DFT results

W(110) (clean) vs. a-SiO<sub>2</sub> (4.1 OH nm⁻²), initial uptake of isopropoxodimethylaluminium after the inhibitor bis(dimethylamino)dimethylsilane (100 Pa; a full layer wherever it stays), precursor partial pressure 10 Pa by transition-state theory on optB88-vdW//r2SCAN+rVV10 (no better than guessing on published processes) (remark: r2SCAN+rVV10 missed its lab check on sticking probabilities; first steps on ideal surfaces, not a film's selectivity; one patch of a glass that a learned potential made; the limits are for a further step that takes 1 s or no time; the reference surface relaxed to a lower form; the slab has a lower form; this approach missed its lab check on selectivity; uptake on SiO2 is rough; uptake on W(110) is rough) → lower limit of log10 of the uptake-rate ratio W(110)/SiO<sub>2</sub> at 150 °C -10.4, lower limit of log10 of the uptake-rate ratio W(110)/SiO<sub>2</sub> at 250 °C -11.6, lower limit of log10 of the uptake-rate ratio W(110)/SiO<sub>2</sub> at 350 °C -11.8, upper bound on log10 of the uptake-rate ratio, W(110) to SiO<sub>2</sub>, at 150 °C -8.6, upper bound on log10 of the uptake-rate ratio, W(110) to SiO<sub>2</sub>, at 250 °C -7.7, upper bound on log10 of the uptake-rate ratio, W(110) to SiO<sub>2</sub>, at 350 °C -6.4
gaseous AlH3(PMe3), name: trihydrido(trimethylphosphine)aluminium by ωB97M-V//ωB97X-D3(BJ) → energy of the optimised cation (weakly bound fragments) relative to the cation at the neutral geometry -1.81 eV
amorphous multicomponent oxide with In, Ga and Zn cations in a mole ratio of 4:1:1, In atom (bonded to 6 O; 3.89 Å from the defect) at an O vacancy holding one H (charge -1; as H on metal; the missing O was bonded to 1 In and 2 Ga; nearest metals Zn at 1.7 Å, In at 1.8 Å, In at 2.3 Å, In at 2.4 Å and Ga at 3.5 Å) by LAK on r2SCAN geometries (remark: such values missed their lab check, which had only other elements; a learned potential made the glass; metals trap two of the electrons, and in HSE06 such forms are almost never as stable as charge +1) → C_Q (e²qQ/h) of ¹¹⁵In 232 MHz
two-atom system of uncharged Kr and Te in free space, lowest electronic state found, head-on collision, vs. center-of-mass energy by scalar-relativistic PBE0 (remark: not checked against measurements) → distance of closest approach r<sub>0</sub> at E = 1000 eV 0.689 Å, distance of closest approach r<sub>0</sub> at E = 3000 eV 0.483 Å
one cobalt atom on an unsupported 1T-ZrS<sub>2</sub> monolayer with two sulfur vacancies, one on each side, at the closest possible distance by r2SCAN+rVV10 (remark: this method missed its lab check; the empty opening is metastable) → E<sub>b</sub> at the lowest-energy site, relative to the free atom (positive = bound) 4.56 eV, saddle-point energy for permeation relative to the free atom -2.88 eV, lowest-energy-site energy with respect to bulk cobalt 0.34 eV, E<sub>f</sub> of the penetration transition state (μ_Co = bulk Co) 2.01 eV, most favorable site energy, adatom on the perfect sheet as reference -0.76 eV, energy at the through-sheet saddle point with respect to an adatom on the defect-free sheet 0.92 eV
low-cristobalite SiO<sub>2</sub> (101) facet terminated by single silanols at 4.9/nm², Nb atom (bonded to 5 O, and to O of the surface) of intact adsorbed Nb(OEt)5, adsorbate coverage of 0.61 per nm² by r2SCAN ΔSCF on r2SCAN+rVV10 geometries (remark: not checked against measurements; less sure for a transition metal in a compound) → core-level Nb 3d5/2 binding-energy shift (relative to Nb bonded to 5 O in gaseous Nb(OEt)5) 0.08 eV, initial-state part of the Nb 3d5/2 shift (relative to Nb bonded to 5 O in gaseous Nb(OEt)5) 0.69 eV, final-state (screening) part of the Nb 3d5/2 shift (relative to Nb bonded to 5 O in gaseous Nb(OEt)5) -0.61 eV
wurtzite AlN in P63mc, Ru on Al's site by r²SCAN → Bader charge of the Ru atom in charge state +3 1.65 e, Bader charge of the Ru atom in charge state +2 1.47 e, Bader charge of the Ru atom in charge state +1 1.25 e, Bader charge of the Ru atom in charge state 0 1.02 e, Bader charge of the Ru atom in charge state -2 0.33 e, Bader charge of the Ru atom in charge state -3 -0.24 e
Hf<sub>0.5</sub>Zr<sub>0.5</sub>O<sub>2</sub> + 12.5 at.% Ga + 12.5 at.% Nb (cation basis), orthorhombic Pbca, antipolar, stress-free, Hf<sub>12</sub>Zr<sub>12</sub>Ga<sub>4</sub>Nb<sub>4</sub>O<sub>64</sub> SQS supercell, one configuration by r2SCAN+rVV10 → effective coordination number of Nb 6.6, mean Nb bond length 2.045 Å, effective coordination number of O 3.3, mean O bond length 2.108 Å